Computed values

Task: estimate the GGA-PBEsol result for SnSi4C3Ge2 (P3m1).
Answer: lowest zone-center optical phonon frequency (negative if imaginary) 51.85 cm⁻¹

Task: estimate the r²SCAN result for the neutral lead vacancy (V_{Pb}) (site 2 of 4) in SnPb4S3Te2 (Cm) (30 atoms/cell) (remark: doubtful).
Answer: total spin magnetic moment of the cell 0.444 Bohr magnetons and largest local magnetic moment (spin contribution) 0.027 Bohr magnetons

Task: estimate the PBE+D3(BJ) result for MgCd2Te2S (Imm2).
Answer: me* 0.11 m_0

Task: estimate the GGA-PBE result for a neutral Na vacancy in Na2MnZnSb2 (P-4m2) (24-atom cell, from the pure elements).
Answer: defect formation energy 1.34 eV

Q: What does HSE06@PBE give for an Al2AsSb(11-20) slab (R3m) (slab thickness = 4.2 Å)?
A: The EA is 3.40 eV.

Q: What does r2SCAN+D4 give for Li2CuO2 (Immm) (remark: doubtful)?
A: The calculated largest gap near EF is 0.755 eV.

Q: What does MACE-MPA-0 (machine-learned potential) give for Br substituting for Se (site 2 of 4) in Cd3Hg3S2Se4 (P3m1) (1 in 12)?
A: The energy of substitution is -0.33 eV.

Q: What does r²SCAN give for substitutional silicon on the aluminum site (Si_{Al}) (next to 4 Sb) in In4Al2P3Sb3 (P3m1) (site fraction 1/6)?
A: The a-axis lattice constant is 4.331 angstrom, the unit cell dimension c is 21.06 angstrom, the doped-site bond distance d_avg, averaged over the 4 nearest neighbours is 2.636 angstrom and the change in cell volume per atom is 0.131 %.

Task: estimate the GGA-PBE result for Hf3ZrNb4N8 (P-6m2) (remark: doubtful: it includes the strain energy of another functional's geometry).
Answer: E_form -1.42 eV atom⁻¹

Q: What does GGA-PBEsol give for substitutional aluminum on the lead site (Al_{Pb}) in CdPbSTe (R3m) (site fraction 1/7) (remark: doubtful)?
A: The energy of substitution is -0.20 eV.

Q: What does PBE+D3(BJ) give for a sheet of CuBr2 (C2/m) (3 layers)?
A: The vacuum work function is 5.94 eV.

Q: What does BLYP give for Ru (Fm-3m)?
A: The DOS within ~0.4 eV of EF is 1.078 states/eV per atom.

Q: What does BLYP give for substitutional bismuth on the tin site (Bi_{Sn}) (next to 4 Ge) in Sn2PbSiGe4 (Pm) (with 12.5% bismuth)?
A: The DOS within ~0.4 eV of EF is 0.217 states/eV per atom.

Task: estimate the DFT-LDA result for an Al2PAs(11-20) slab (R3m) (slab thickness = 5.9 Å) (remark: doubtful: it includes the strain energy of another functional's geometry).
Answer: γ_surf 1.09 J m⁻²

Task: estimate the GGA-PBEsol result for the neutral zinc vacancy (V_{Zn}) (next to 12 Zn) in PdZn3 (P-6m2) (36 atoms/cell).
Answer: DOS within ~0.4 eV of EF 0.348 states/eV per atom

Q: What does PBE+D3(BJ) give for LiAlSiGeO6 (C2)?
A: The orientationally averaged effective hole mass (harmonic average) is 2.147 m_0.

Task: estimate the GGA-PBE result for GaAl3B2As6 (Cm).
Answer: average As nearest-neighbor distance 2.198 angstrom

Q: What does GGA-PBE give for Na3Cl2I (P-3m1)?
A: The lowest zone-center optical phonon frequency (negative if imaginary) is 55.66 cm⁻¹, the mean clamped-ion dielectric constant is 2.836, the polarization-averaged long-wavelength refractive index is 1.684 and the extraordinary minus ordinary refractive index is -0.033.

Task: estimate the GGA-PBEsol result for a neutral interstitial nitrogen atom (N_{i}) in hafnium diboride (P-3m1) (54 atoms/cell).
Answer: DOS within ~0.4 eV of EF 0.120 states/eV per atom

Task: estimate the DFT-LDA result for GeSb2Se2Te2 (R3m) (remark: doubtful: the gap is so narrow that the bands may be inverted).
Answer: me* 0.11 m_0

Task: estimate the MACE-MPA-0 (machine-learned potential) result for substitutional sodium on the lanthanum site (Na_{La}) in LaCu2 (P6/mmm) (site fraction 1/12).
Answer: energy of substitution 1.64 eV

Q: What does PW91 give for a (0001)-oriented slab of Cu2Al3 (about 10 Å thick, with iridium in place of the outermost aluminum)?
A: The DOS within ~0.2 eV of EF is 0.585 states/eV per atom.

Task: estimate the PET-OMat-S (machine-learned potential) result for a neutral interstitial carbon atom (C_{i}) in ZrTiSiGe (Pm) (32-atom cell, chemical potentials of the pure elements).
Answer: defect formation energy 1.77 eV

Q: What does SevenNet-l3i5 (machine-learned potential) give for a MgZn2O3(110) slab (Cmc21) (slab thickness = 9.7 Å)?
A: The γ_surf is 1.04 J m⁻².